First-principles data

α-cristobalite SiO2(101) surface with 4.9 single silanols/nm², etch step (*O)3Si(NH2) + HCl(g) → (*O)3SiCl + NH3(g) (HCl replacing NH2), 1.63 nm² cell / transition-state theory on HSE06-D3(BJ)//r²SCAN+rVV10 (remark: r2SCAN+rVV10 missed its lab check on barriers; a higher saddle may lie on the way; the saddle covers only a later part of the step) / log10 of the reaction rate per free site in s⁻¹ from the gas phase at 1 Torr and 250 °C: 1.9 / log10 of the reaction rate per free site in s⁻¹ from the gas phase at 1 Torr and 600 °C: 2.2 / log10 of the rate constant in s⁻¹ for reaction from the adsorbed state at 25 °C: -0.5 / log10 of the rate constant in s⁻¹ for reaction from the adsorbed state at 250 °C: 5.5 / log10 of the rate constant in s⁻¹ for reaction from the adsorbed state at 600 °C: 8.8
indium gallium oxide (amorphous, 3 In per 1 Ga), O atom (bonded to 2 In and 1 Ga; 3.90 Å from the defect) at interstitial H (charge -1; as a hydroxyl; nearest metals In at 2.3 Å, In at 2.4 Å, In at 2.7 Å, In at 2.9 Å and In at 2.9 Å) / HSE06 on r²SCAN geometries (remark: such values missed their lab check; a learned potential made the glass; metals trap two of the electrons, and in HSE06 such forms are almost never as stable as charge +1) / ¹⁷O QCC (C_Q): 4.78 MHz
Ru (P63/mmc), N-P pair (interstitial N and P on Ru's site), 96-site supercell, 1.67 Å apart, sharing no host neighbours, N beside 3 Ru / DFT-r2SCAN (remark: not checked against measurements; the interaction reaches far, so further shells and periodic images may matter) / binding energy of the complex (positive if association is favoured): 1.155 eV
Zn0.67Mg0.33O:Zr with compensating cation vacancies, layered hexagonal with the layers fixed flat, cation-site fractions 2.08% Zr and 2.08% vacant, stress-free, one quasi-random Zn30Mg16ZrO48 cell / DFT-PBEsol (remark: not checked against measurements) / energy relative to the wurtzite-type (B4) structure: 29.7 meV per formula unit
amorphous phase of In-Ga-Zn-O with 3:1:1 cation stoichiometry, In atom (bonded to 5 O; 3.95 Å from the defect) at interstitial H (charge -1; as a hydroxyl; nearest metals Zn at 2.6 Å, In at 2.9 Å, In at 2.9 Å, Ga at 3.0 Å and In at 3.1 Å) / DFT-r2SCAN (remark: such values missed their lab check, which had only other elements; a learned potential made the glass; it may ionize in a larger cell; metals trap two of the electrons, and in HSE06 such forms are almost never as stable as charge +1) / ¹¹⁵In nuclear quadrupole coupling constant (C_Q): 73 MHz / EFG asymmetry parameter η: 0.77
the reaction Mo(CH2CHCHCH2)3(g) + 5 NH3(g) → Mo(s) + 5 HCN(g) + 7 CH4(g) / r²SCAN+rVV10//rev-vdW-DF2 (remark: this method missed its lab check, putting depositions too far uphill) / ZPE-uncorrected reaction energy (electronic energies only): 2.46 eV / free energy change of the reaction at 200 °C, 1 bar of each gas: -2.77 eV / free energy change of the reaction at 300 °C, 1 bar of each gas: -3.71 eV / free energy change of the reaction at 400 °C, 1 bar of each gas: -4.64 eV
subsurface H interstitial at the Rh(211) stepped surface, the most weakly bound atom of an adsorbed layer of 15.5 H atoms/nm² (11 per cell), with the others left on the surface, most stable site up to 2.15 Å deep / rev-vdW-DF2 / maximum displacement of a substrate atom due to all H atoms in the supercell: 0.12 Å / H-induced host strain energy (supercell total for all H atoms): 0.34 eV
cubic Al3Sc (No. 221), L12 structure, in shear on (001) along [110], other stresses relaxed / RPBE (remark: the same calculation in r2SCAN missed its lab check; in r2SCAN an instability sets in before the peak) / ideal shear strength (first maximum of the true stress): 10.6 GPa
amorphous phase of In-Ga-Zn-O with 2:1:3 cation stoichiometry, O atom (bonded to 3 In and 1 Zn at 2.04 to 2.32 Å), defect-free, quenched sample 7 / r²SCAN with semicore states (remark: such values missed their lab check; a learned potential made the glass) / ¹⁷O QCC (C_Q): 3.62 MHz
cubic ZnTe, substitutional Se on the Te site / r²SCAN+rVV10 / Q_Bader(Se), q = 0: -0.83 e
hydroxylated α-Al2O3(0001) slab carrying 15.3 bridging OH groups per square nanometer of surface, N atom (in a molecule with no bond to the surface; bonded to 2 C and Ta; N-C 1.45 Å, N-Ta 1.98 Å) of intact adsorbed Ta(NMe2)5, coverage 0.73 per nm² / r²SCAN ΔSCF on r²SCAN+rVV10 geometries (remark: not checked against measurements) / core-level N 1s binding-energy shift (relative to N bonded to 2 C and Ta in gaseous Ta(NMe2)5, 1.45, 1.45 and 1.98 Å from its heavy neighbours): -0.58 eV / initial-state part of the N 1s shift (relative to N bonded to 2 C and Ta in gaseous Ta(NMe2)5, 1.45, 1.45 and 1.98 Å from its heavy neighbours): 0.00 eV / final-state (screening) part of the N 1s shift (relative to N bonded to 2 C and Ta in gaseous Ta(NMe2)5, 1.45, 1.45 and 1.98 Å from its heavy neighbours): -0.58 eV
amorphous In-Ga-Zn oxide (In:Ga:Zn = 1:1:2), O atom (bonded to 2 Ga and 1 Zn; 2.63 Å from the defect) (the higher in coupling of 2 such) at an O vacancy with one H 3.7 Å away (charge -1; as H on metal; the missing O was bonded to 2 Ga and 1 Zn; the metals nearest to the vacant site are Zn at 1.4 Å, In at 1.9 Å, Zn at 2.3 Å, Ga at 3.0 Å and Zn at 3.3 Å) / LAK on r²SCAN geometries (remark: such values missed their lab check; a learned potential made the glass; metals trap two of the electrons, and in HSE06 such forms are almost never as stable as charge +1) / ¹⁷O QCC (C_Q): 5.83 MHz